Formula	Space group	Case	Theory	Remark	Result
YSc5N6	C2/m, monoclinic	N_i defect	r²SCAN with HSE06 band edges	further charges may be stable	ZPL (h⁺ capture at q = 0) 0.53 eV; Franck-Condon shift d_FC for capture of a hole by a center of charge 0 0.41 eV
SrZnSn(PO4)2	P-1, triclinic	La_Sr defect	r²SCAN with HSE06 band edges	-	ZPL (h⁺ capture at q = 0) 2.81 eV; Franck-Condon shift d_FC for capture of a hole by a center of charge 0 1.47 eV; average phonon energy for hole capture in charge state 0 43 meV; lower bound on the electron–phonon coupling strength (Huang–Rhys S) for hole capture at defect charge 0 34.5; classical nonradiative hole-trapping barrier (defect charge 0 before capture) 0.31 eV; photoluminescence peak energy for radiative recombination of a valence-band hole with the defect in charge state 0 1.34 eV
CuWO3F2	P21/m, monoclinic	(0 1 0)-oriented surface, top layer a half-occupied layer of Cu, then OF	r²SCAN	-	bulk CBM minus lowest unoccupied surface-state energy 0.60 eV; direction-averaged surface stress (tensile positive) -1.0 N/m
Cs2Sn(NH2)6	P-3, trigonal	-	r²SCAN+rVV10	-	layer thickness between outermost atomic planes 4.41 angstrom; strain ε of the layer when freed from the bulk 0.4 %; bulk interlayer spacing 5.55 angstrom; shortest distance between atoms in adjacent layers 1.98 angstrom
BaPdF4	I4/mcm, tetragonal	(1 1 2)-oriented surface, top layer F, then 2 F	r²SCAN	-	height of occupied surface states above the valence-band maximum (VBM) 0.32 eV; bulk CBM minus lowest unoccupied surface-state energy 1.37 eV; direction-averaged surface stress (tensile positive) 0.6 N/m
Sr9Cu2Zn4O14	C2/m, monoclinic	V_O defect, site multiplicity 4, Wyckoff letter i, coordinates 0.08, 0, 0.59	r²SCAN with HSE06 band edges	-	ZPL of the conduction-band-to-defect transition (initial charge state +2) 1.84 eV; structural relaxation energy after a defect of charge +2 captures an electron 0.85 eV; mean phonon energy ħω for electron capture at q = +2 35 meV; lower-bound estimate of the Huang–Rhys parameter S for electron trapping in charge state +2 24.5; classical barrier for electron capture by multiphonon emission at a center of charge +2 0.29 eV; PL peak position for radiative electron capture by the +2 charge state 0.99 eV
Ba2ZrF8	Pnma, orthorhombic	(0 1 1)-oriented surface, top layer F, then Ba, F, F and 2 F	r²SCAN	-	Δz of surface F (positive away from the slab center) -0.23 angstrom
CaAuZnSi2	I-4m2, tetragonal	(0 0 1)-oriented surface, top layer a half-occupied layer of AuZn, then Si	r²SCAN	-	direction-averaged surface stress (tensile positive) -0.5 N/m
tetragonal CrB	-	(0 0 1)-oriented surface, top layer Cr, then B	r²SCAN	-	direction-averaged surface stress (tensile positive) -2.4 N/m
wurtzite AlN	-	B_Al-Li_Al associate	PBE0	-	binding energy E_b (energy cost of separating the pair) for (B_Al–Li_Al)^{0} formed from B_Al^{0} + Li_Al^{0} 0.52 eV; binding energy E_b (energy cost of separating the pair) for (B_Al–Li_Al)^{-} formed from B_Al^{0} + Li_Al^{-} 0.46 eV; binding energy E_b (energy cost of separating the pair) for (B_Al–Li_Al)^{2-} formed from B_Al^{0} + Li_Al^{2-} 0.18 eV
SmCo2In	Pmma, orthorhombic	(1 0 0)-oriented surface, top layer a half-occupied layer of Co, then SmCoIn	r²SCAN	-	Δz of surface Co (positive away from the slab center) -0.26 angstrom
half-Heusler ScNiBi	-	electron self-trapping	r²SCAN	no self-trapped carrier was found	trapping energy 0.00 eV
CuHg2AlSe4	I-4, tetragonal	(1 0 2)-oriented surface, top layer Se, then CuHg2AlSe2, from the bulk band edges	r²SCAN+rVV10	-	CBM depth below vacuum 5.14 eV
half-Heusler ZrRhBi	-	(1 1 1)-oriented surface, top layer Bi, then Rh, from the bulk band edges	r²SCAN	-	CBM depth below vacuum 3.52 eV
rock-salt ZrN	-	(1 0 0)-oriented surface, top layer ZrN, then ZrN	r²SCAN	-	surface energy γ 1.59 J m⁻²
defect chalcopyrite ZnGa2S4	I-4	(110) surface, ending in half a plane of GaS2 over ZnGaS2	r²SCAN	-	Δz of surface S (positive away from the slab center) -0.04 angstrom; Δz of surface Ga (positive away from the slab center) -0.37 angstrom
Ca2CuFeO3Se	P4/nmm, tetragonal	V_Se^{0} defect, at the Se-rich extreme	r²SCAN	Another defect let the crystal relax to a form that is 2 meV per atom lower, so the crystal is unstable at 0 K, and these numbers are for the undistorted form	ΔE_f 2.73 eV
Sb2TeSe5	Cmcm	(110) surface, ending in 2 Se over Sb2Te	r²SCAN+rVV10	-	direction-averaged surface stress (tensile positive) -0.1 N/m
wurtzite ZnTe	P63mc	N on Te's site, in the growth that favours it most	r²SCAN+rVV10 with HSE06 band edges	-	ΔE_f(q = 0) with the Fermi energy at the VBM 2.62 eV; ΔE_f(q = -1) with the Fermi energy at the VBM 2.71 eV
NbSiAs	P4/nmm	(100) surface, ending in half a plane of NbSiAs over NbSiAs	r²SCAN	-	Δz of surface Si (positive away from the slab center) -0.05 angstrom; Δz of surface Nb (positive away from the slab center) -0.20 angstrom; Δz of surface As (positive away from the slab center) -0.11 angstrom
Ba8PdPt3	R-3m, rhombohedral	-	r²SCAN+rVV10	-	exfoliation energy per unit area 32.3 meV/Å²; exfoliation energy 194 meV/atom; density of states D(E_F) of the free-standing layer 0.90 per eV per atom; monolayer work function 2.52 eV; net magnetic moment of the monolayer 0.79 μB per formula unit
AgVI4	C2/m	-	r²SCAN+U+rVV10	-	exfoliation energy per unit area 14.6 meV/Å²; exfoliation energy 73 meV/atom; exfoliation energy relative to a lower-energy bulk stacking 14.9 meV/Å²; density of states D(E_F) of the free-standing layer 0.67 per eV per atom; monolayer work function 5.86 eV
K2AgSbS4	Pnn2, orthorhombic	V_Ag defect, Wyckoff site 2a, x = 0, y = 0, z = 0.51	r²SCAN+rVV10 with HSE06 band edges	further charges may be stable	E(0/-) - E_VBM 0.37 eV; E_CBM - E(0/-) 1.83 eV
ZnSc2O4 spinel	-	H_i defect	DD-RSH-CAM	-	E(+/-) - E_VBM 5.19 eV; E_CBM - E(+/-) 1.22 eV